CuZr2Te4 (Fd-3m) | r2SCAN+rVV10 (remark: metallic, and in good metals electrons carry most of the heat) | bulk over shear modulus 3.13 | longitudinal sound speed 3.86 km/s | transverse sound speed 1.83 km/s | mean sound speed 2.06 km/s | Debye temperature 201 K | minimum lattice thermal conductivity 0.45 W/(m K)